| Compound | Space group | Functional | Average electron effective mass [m_0] |
|---|---|---|---|
| Ir4Sb4TeS3 | R3 | PBEsol | 0.67 |